Calculated properties

With r2SCAN meta-GGA, we obtain for the Ta2Al(001) surface (I41/amd) (6.5 Å thick film) a calculated band gap Eg of 0.00 eV. Measurements on bulk Ta2Al (P42/mnm) find a band gap of 0 eV (metallic, no gap). With LAK, we obtain for the point defect Br_O (2-fold site) in YC3O6H3 (R3m) (1 of 12 replaced) (remark: doubtful: it includes the strain energy of another functional's geometry) an energy of substitution of 5.21 eV. With PBEsol0, we obtain for AlGa3Ge4O14 (P1) (remark: doubtful: it includes the strain energy of another functional's geometry) an energy relative to the composition-weighted average of Al2Ge2O7 and Ga2Ge2O7 in their C2/c forms of 1.142 meV atom⁻¹. Calculations on the BaCeN2(11-20) surface (P63/mmc) (5.5 Å thick film) with HSE06 hybrid DFT yield a calculated Eg^dir of 0.906 eV. Calculations on a (101) film of Lu2BiO2 (about 7 Å thick (on the ordered crystal's own axes), with La for the outermost Lu) with GGA-PBEsol (remark: doubtful) yield a vacuum work function of 1.89 eV. With HSE06 hybrid DFT, we obtain for hexagonal CsVCl3 (P63/mmc) (remark: not the ground state) a net magnetization of 0.60 μB per atom. Calculations on a (11-20) film of ScPdSi (≈11-Å-thick layer with the outermost Pd substituted by Ni, indices in the ordered crystal's lattice basis) with r2SCAN meta-GGA yield a density of states N(E) averaged over approximately EF ± 0.2 eV of 0.460 states/eV per atom. Calculations on Ba2LaTaO6 (C2/m) with HSE06 hybrid DFT yield an average distance from Ba to its 5 nearest neighbors of 2.776 Å. With HSE06 hybrid DFT, we obtain for the point defect V_S^0 (6-fold site) in Pb4S3Te (Cm) (32-atom supercell, referenced to the pure elements) (remark: doubtful: it includes the strain energy of another functional's geometry) a ΔEf of 2.16 eV. With r2SCAN+SOC, we obtain for Pd substituting for Mo in Mo3Ir (Pm-3n) (1 in 24) an energy of substitution of 0.31 eV. With GGA-PBEsol, we obtain for the point defect Ga_Ge in Ca3PdAl3Ge2 (P31m) (1 of 6 replaced) a density of states N(E) averaged over approximately EF ± 0.4 eV of 0.412 states/eV per atom. Calculations on the (100) surface of TiNiGeSi (Pmn21) (5.8 Å film) with r2SCAN meta-GGA yield a density of states N(E) averaged over approximately EF ± 0.2 eV of 0.754 states/eV per atom. Calculations on BaCaCu8P4 (C2/m) with TASK yield a density of states N(E) averaged over approximately EF ± 0.4 eV of 0.327 states/eV per atom. Calculations on the point defect V_Cu^0 in Pd7Cu (Fm-3m) (supercell of 32 atoms, under palladium-rich conditions) with optB88-vdW (remark: doubtful: it includes the strain energy of another functional's geometry) yield a ΔEf of 1.03 eV. Calculations on the point defect V_S^0 (next to 2 Fe, 1 Rh and 1 S) in FeRhS4 (P21/c) (24-atom supercell, referenced to the pure elements) with r2SCAN+SOC (remark: doubtful: it includes the strain energy of another functional's geometry) yield a ΔEf of 1.62 eV. With HSE06 hybrid DFT, we obtain for LaYAgAl (F-43m) a density of states N(E) averaged over approximately EF ± 0.2 eV of 0.659 states/eV per atom and a mean Fermi velocity ⟨vF⟩ of 2.999 10⁵ m/s. With DD-RSH-CAM, we obtain for the point defect V_O^0 (site 2 of 3) in GeSi4O10 (F222) (30-atom host supercell) a calculated max. energy gap near EF of 9.870 eV and a calculated energy of the lowest unoccupied state relative to the highest occupied state of 9.870 eV. With HSE06 hybrid DFT, we obtain for the point defect V_Te^0 (site 1 of 3) in In8Te3Se2S3 (Cm) (48-atom host supercell) a density of states N(E) averaged over approximately EF ± 0.4 eV of 0.251 states/eV per atom. Calculations on Br substituting for Se in KAg3ZrSe4 (P-43m) (1 in 16) with HSE06 hybrid DFT yield a calculated max. energy gap near EF of 1.893 eV and a calculated energy of the lowest unoccupied state relative to the highest occupied state of 0.000 eV. Calculations on the point defect Hf_Ti in Ti2Cr2AlC3 MAX phase (25% Hf doping) with MS0 yield a density of states N(E) averaged over approximately EF ± 0.4 eV of 0.361 states/eV per atom, a DOS spin polarization near EF of 36.20 %, a total spin magnetic moment of the cell of 7.87 μB and a maximum atom-resolved spin moment of 2.060 μB. Calculations on the sodium tetrathiotantalate(100) surface (I-42m) (15.4 Å thick film) with r2SCAN meta-GGA yield an E_surf of 0.41 J m-2. With MS0, we obtain for a neutral As interstitial in ZrIrAs (Imm2) (24-atom cell) a density of states N(E) averaged over approximately EF ± 0.4 eV of 0.382 states/eV per atom. Calculations on Ca2CrTaO6 (C2/m) with r2SCAN meta-GGA (remark: not the ground state) yield a calculated max. energy gap near EF of 2.135 eV and a calculated energy of the lowest unoccupied state relative to the highest occupied state of 2.135 eV. Calculations on the Ca2ZrSnS6(010) surface (P21/c) (7.0 Å thick film) with PBE0@PBE yield a calculated band gap Eg of 2.89 eV.